{"formula": "trigonal SrCa2O3", "sg": "P-3m1, #164", "xc": "r2SCAN", "bulk modulus [GPa]": 108}